First-principles data

When a (11$\bar{2}$0) slab of NbCu$_2$ (P6/mmm) (film thickness 10.6 Å) is calculated with r2SCAN+SOC, the density of states within about 0.2 eV of the Fermi energy is 0.735 states/eV per atom. When a Mn dopant on a Hf site (MnHf) in HfPt$_3$Pd$_4$ (C2/m) (on 1 of 4 sublattice sites) is calculated with PBEsol (remark: doubtful: it relaxed to a cell whose proportions differ from the given one's by over 8%), the substitution energy E$_{sub}$ is 3.21 eV. When a B dopant on a Si site (BSi) (site 2 of 3) in Hf$_2$WSi$_3$C$_6$ (P3m1) (on 1 of 9 sublattice sites) is calculated with r2SCAN, the cell parameter a is 3.256 angstrom, the lattice parameter c is 16.18 angstrom, the average bond length at the dopant site (4 nearest neighbors) is 1.812 angstrom and the lattice volume change on a per-atom basis is -1.527 %. We ran HSE06 on a neutral vacancy on the Y sublattice (VY) in Y$_2$NiAl$_4$Si$_2$ (I4/mmm) (36-site supercell, all Δμ = 0 relative to the elemental phases) (remark: doubtful: it includes the strain energy of another functional's geometry) and found that its E$_{form}$ is 3.10 eV. We ran LDA on a (110) slab of HgSb$_2$ (I4$_1$/amd) (film thickness 8.2 Å) (remark: doubtful: it includes the strain energy of another functional's geometry) and found that its surface energy is 0.47 J m⁻². When a (110) slab of W$_5$Ir$_4$Ni (P4/mmm) (film thickness 5.8 Å) is calculated with HSE06, the density of states within about 0.2 eV of the Fermi energy is 0.625 states/eV per atom. When a neutral vacancy on the Si sublattice (VSi) (site 2 of 3) in Ge$_2$Si$_3$ (I$\bar{4}$m2) (supercell of 30 atoms, under germanium-rich conditions) is calculated with TPSS (remark: doubtful: it includes the strain energy of another functional's geometry), the E$_{form}$ is 3.37 eV. When a Sn dopant on an As site (SnAs) in Bi$_4$As$_2$Se$_3$ (P$\bar{3}$m1) (on 1 of 8 sublattice sites) is calculated with r2SCAN+D3(BJ), the cell parameter a is 4.171 angstrom, the lattice parameter c is 16.65 angstrom, the average bond length at the dopant site (6 nearest neighbors) is 3.035 angstrom and the lattice volume change on a per-atom basis is -0.053 %.